Calculated properties

amorphous 1:3:6 indium-gallium-zinc oxide, O atom (bonded to 1 In, 1 Ga and 1 Zn; 2.97 Å from the defect) at an O vacancy holding two H (charge 0; as two H on metals; the missing O was bonded to 1 In, 1 Ga and 2 Zn; nearest metals Ga at 1.8 Å, Zn at 1.8 Å, Zn at 2.5 Å, In at 2.9 Å and Zn at 3.5 Å); r2SCAN (remark: such values missed their lab check; a learned potential made the glass; includes a lasting rearrangement of the glass); quadrupole coupling C_Q of ¹⁷O 4.21 MHz; field-gradient asymmetry η 0.74
amorphous indium-zinc oxide (2:1 In:Zn), O atom (bonded to 3 In and 1 Zn; to 2 In and 1 Zn without the defect; 3.38 Å from the defect) at interstitial H (charge +1; as a hydroxyl; nearest metals In at 2.6 Å, Zn at 2.6 Å, In at 2.7 Å, In at 3.1 Å and In at 3.2 Å); LAK on r2SCAN geometries (remark: such values missed their lab check; a learned potential made the glass; includes a lasting rearrangement of the glass); quadrupole coupling C_Q of ¹⁷O -3.00 MHz
unsupported (001) thin film of I41/amd anatase TiO$_2$ with a thickness of 4 metal-atom layers, clean surface; r2SCAN on r2SCAN+rVV10 geometries (remark: not checked against measurements; these methods wrongly put other TiO2 phases below rutile); energy relative to the bulk rutile (P42/mnm) phase 481.2 meV per cation; energy of the crystal that it was cut from relative to the bulk rutile (P42/mnm) phase -42.5 meV per cation
[Ni(C$_6$H$_5$O)(H$_2$O)$_5$]⁺(aq), octahedral, triplet, ligand bound by 1 phenolic O; ligand, in any protonation state: phenolate; ωB97M-V/SMD//B3LYP-D4 with no outer waters; intrinsic atomic orbital charge on Ni 1.40 e; intrinsic atomic orbital charge on the phenolate ligand -0.82 e; mean intrinsic atomic orbital charge per water ligand 0.09 e; intrinsic atomic orbital charge on the most positive H 0.433 e; spin population on Ni 1.77
monoclinic Ga$_2$O$_3$, Sb interstitial, in the most stable geometry along its diffusion pathway; HSE06 (remark: a rival form or path lies close; not checked against measurements); relaxation volume (charge +3, Fermi level at the valence band top) 21.2 Å³; relaxation volume (charge +3, Fermi level at the conduction band bottom) 43.4 Å³
NH$_3$* → NH$_2$* + H* on Mo(110) precovered with 8.9 Cl/nm², supercell area of 1.12 nm²; optB88-vdW//rev-vdW-DF2 (remark: the same calculation in rev-vdW-DF2 missed its lab check on clean surfaces' barriers; the barrier may be too high, as the path starts above the reactants' lowest state); energy of the transition state relative to the gas-phase reactant 0.93 eV; energy of the transition state less that on the clean surface, both relative to the gas 1.23 eV
P:Hf$_{0.5}$Zr$_{0.5}$O$_2$, monoclinic P21/c, with P on 12.5% and compensating vacancies on 3.12% of the cation sites, unstressed, disorder represented by a single Zr$_{14}$Hf$_{13}$P$_4$O$_{64}$ quasirandom cell; r2SCAN+rVV10; mean Bader charge of P 3.80 e; mean Bader charge of Hf 2.72 e; mean Bader charge of Zr 2.68 e; mean Bader charge of O -1.38 e
bare W(110) surface, (cyclopentadienyl)tris(dimethylamido)hafnium adsorbed on a full inhibitor layer of ethanethiol (bound by EtSH → C2H5S* + ½ H2; 6.1 per nm²), less one molecule per cell,, surface cell area 1.48 nm²; rev-vdW-DF2//r2SCAN+rVV10 (remark: not checked against measurements); molecular adsorption energy (negative if bound) -0.34 eV
SrTiO$_3$ in non-crystalline form, reaction Sr-O + H2O → Sr-OH + H-O of one molecule with one Sr-O bond, at a representative 2.59 Å Sr–O bond, with the attacked Sr coordinated by 7 O, and the leaving O by 1 Ti and 3 Sr at 106°, 110° and 118° to that bond; r2SCAN+rVV10 (remark: this method missed its lab check on reaction energies; a learned potential made the glass; other bonds change too; the search is unsure in glasses with a metal; the attacked bond doesn't fully break); free energy of reaction (each gas at 1 bar, 25 °C) 0.54 eV; free energy of reaction (each gas at 1 bar, 400 °C) 1.17 eV; free energy of reaction (each gas at 1 bar, 900 °C) 1.98 eV
InAs [P6$_3$mc], glide on (0001) with slip vector 1/3[2-1-10], cut between bilayers, i.e. shuffle set; LDA on r2SCAN geometries (remark: not checked against measurements); unstable stacking fault energy (relaxed only along the normal) 781 mJ/m²
4H-SiC [P63mc], As on Si's site next to interstitial O, 4H polytype, charge 0, spin 1/2, on the quasi-cubic site of Si, about C1 symmetry, nucleus: Si with 1 O at 1.63 Å and 3 C at 1.85 to 1.87 Å, with the most spin; r2SCAN on HSE06 geometries (remark: this charge is never the stable one; probably depends on the cell's size); net spin on the atom (in its Voronoi cell) 0.199 electrons
[CrO$_2$F$_2$(OH)]⁻(aq), trigonal-bipyramidal geometry, singlet state; B3LYP-D4/C-PCM with no outer waters; O-H bond length of the most positive H 0.973 Å; zero-point energy 63.7 kJ/mol; coordination number of Cr 5
InGaZnO$_4$ (amorphous, low density, 5.24 g/cm³), O atom (bonded to 3 In; 3.16 Å from the defect) at interstitial H (charge -1; as H on metal; nearest metals Zn at 1.6 Å, Zn at 2.6 Å, Ga at 2.7 Å, Zn at 3.1 Å and In at 3.1 Å); LAK on r2SCAN geometries (remark: such values missed their lab check; a learned potential made the glass; usually not the lowest form at this charge); quadrupole coupling C_Q of ¹⁷O 4.29 MHz
gas-phase dissociative ionization e⁻ + As(vinyl)2 → As(vinyl) + C2H3⁺ + 2 e⁻; ωB97M-V//ωB97X-D3(BJ) (remark: not checked against measurements); thermochemical threshold energy at 0 K 11.54 eV
native oxide of molybdenum, modeled as amorphous MoO$_3$ with 4.1 OH per nm², tetrakis(dimethylamido)hafnium adsorbed on a full inhibitor layer of acetic acid (bound by AcOH + OH* → C2H3O2* + H2O; 4.1 per nm²), A = 1.46 nm², P = 10 Pa; transition-state theory on optB88-vdW//r2SCAN+rVV10 (remark: not checked against measurements; a structure isn't fully relaxed; includes a rearrangement of the surface; one patch of a glass that a learned potential made; the reference layer relaxed to a lower form; with estimated vibrations); log10 of the equilibrium fractional coverage by the intact molecule, ignoring reactions (250 °C) -2.6
gas-phase ion-pair formation e⁻ + SiMe3(NC4H8) → SiMe3⁻ + NC4H8⁺ (rearranged) + e⁻, ligand: pyrrolidino; r2SCAN-D4//ωB97X-D3(BJ) (remark: not checked against measurements); thermochemical threshold energy at 0 K 8.38 eV
Li–Sb pair (neutral atoms, isolated), lowest electronic state found, unrestricted calculation; scalar-relativistic r2SCAN; net number of unpaired spins (1.4 Å apart) 0.00; net number of unpaired spins (1.5 Å apart) 0.00; net number of unpaired spins (1.6 Å apart) 2; net number of unpaired spins (1.8 Å apart) 2; net number of unpaired spins (2 Å apart) 2; net number of unpaired spins (2.2 Å apart) 2
HfCl$_4$ [P2/c]; RPBE//rev-vdW-DF2 (remark: not checked against measurements; has imaginary modes); harmonic free energy of formation at 200 °C (from solid Hf and Cl2 gas at 1 bar) -1.457 eV/atom; harmonic free energy of formation at 300 °C (from solid Hf and Cl2 gas at 1 bar) -1.397 eV/atom; harmonic free energy of formation at 400 °C (from solid Hf and Cl2 gas at 1 bar) -1.338 eV/atom
gaseous RhCp(CO)(NMe3)⁺, cation of: carbonyl(cyclopentadienyl)(trimethylamine)rhodium; ωB97M-V//ωB97X-D3(BJ); ground-state spin multiplicity 2
amorphous indium-gallium oxide (1:1 In:Ga), O atom (neighbours Ga at 1.91 Å (which has 4 O), In at 2.05 Å (4 O), In at 2.19 Å (5 O); 3.4 Å from the defect) at an O vacancy holding one H (charge 0; as H on metal; the missing O was bonded to 3 In and 1 Ga; nearest metals In at 1.6 Å, Ga at 2.2 Å, In at 2.3 Å, In at 3.3 Å and Ga at 3.6 Å); r2SCAN (remark: a learned potential made the glass; this form is never the stable one in HSE06); net s spin on the atom (in its PAW sphere) 0.004 electrons; net p spin on the atom (in its PAW sphere) 0.060 electrons
AlAs, Al-site In, zero net charge; r2SCAN; on-site force constant of In (in any direction) 9.4 eV/Å²
cleavage of a bond to H in SiH$_2$N(C(CH$_3$)(NCH$_3$))(CH$_3$)* forming SiHN(C(CH$_3$)(NCH$_3$))(CH$_3$)* and H* on ruthenium (10-15); r2SCAN+rVV10//rev-vdW-DF2 (remark: not checked against measurements); reaction energy (each species adsorbed separately) -0.62 eV
the gas-phase ion-pair formation e⁻ + WOS2 → WOS⁺ + S⁻ + e⁻; B2GP-PLYP-D3(BJ)//ωB97X-D3(BJ) (remark: not checked against measurements; spin-contaminated); thermochemical threshold energy at 0 K 11.25 eV
3C-SiC (F-43m) with B on 3.12% of the Si sites (1.5×10²¹ cm⁻³), periodic array of neutral dopants, at the undoped r2SCAN lattice, no spin-orbit coupling; r2SCAN (remark: not checked against measurements); dopant scattering potential for holes (rms matrix element times cell volume, between states 0.72 Å⁻¹ apart and 0.16 eV from the band edge) 24 eV Å³
MgO, magnesium–oxygen divacancy, charge -1, spin 1/2, about C4v symmetry, nucleus: O with 5 Mg at 1.99 to 2.06 Å, 4.81 Å from the atom with the most spin, mean of 4 alike; r2SCAN on HSE06 geometries (remark: in a test radical the isotropic part was over 25% off the all-electron value); isotropic ¹⁷O hyperfine coupling a -8.49 MHz; axial ¹⁷O hyperfine coupling b (A∥ = a + 2b) -1.93 MHz
bare TiN(100) slab, reaction MoOCl4 → MoOCl3* + Cl* at a full inhibitor layer of aniline (bound by aniline → C6H6N* + ½ H2; 4.5 per nm²), surface cell area 1.78 nm²; r2SCAN+rVV10 (remark: not checked against measurements; other bonds change too); reaction energy (from the separated reactants to the adsorbed products) -1.11 eV
gas-phase ion-pair formation e⁻ + dmae → CH2NMe2⁻ + HCHO⁺ + e⁻, parent molecule: 2-dimethylaminoethoxyl radical; CCSD(T)//ωB97X-D3(BJ) (remark: not checked against measurements); thermochemical threshold energy at 0 K 11.19 eV
otherwise hydrogen-terminated Ge(001) 2x1 surface, reaction SnH4(g) → SnH3* + H* (dissociative adsorption) at the two atoms of one dimer (bare Ge and bare Ge), 2.56 nm² supercell; HSE06-D3(BJ)//r2SCAN+rVV10 with a ωB97M-V cluster correction (remark: not checked against measurements); adsorption energy before reaction (negative if bound) -0.64 eV; reaction energy (from the separated reactants to the product) -2.17 eV
freestanding (001)-oriented HfO$_2$ thin film 6 cation layers thick, cut from the ferroelectric orthorhombic Pca2_1 phase, polarization along c, 1×2 surface cell, positive and negative polar surfaces bearing 2 OH⁻ and 2 H⁺ respectively, Ca-doped (1 on Hf sites, with 1 O vacancy, per 52 Å² cell), dopants in the surface cation layer on the positive side; one-shot HSE06 on r2SCAN+rVV10 orbitals and geometries (remark: the same calculation in r2SCAN+rVV10 missed its lab check); segregation energy from the film's middle (negative if favorable) -0.364 eV per Ca
electron-impact ion-pair formation from gas-phase MoHF giving MoF⁺ and H⁻; r2SCAN-D4//ωB97X-D3(BJ) (remark: not checked against measurements); thermochemical threshold energy at 0 K 10.11 eV
Nb4N5 [I4/m], r2SCAN structure; LAK; mean Fermi velocity 7.86 ×10⁵ m/s
Zn substituting for Al near the a-Al$_2$O$_3$/a-InGaZn$_4$O$_7$ interface, interface 1, depth 0.9 Å into a-Al$_2$O$_3$, 4 oxygen neighbors; HISS (remark: one site in one model; the same calculation in HSE06 missed its lab check); transition level above valence band of amorphous InGaZn4O7 (0/-1) 1.12 eV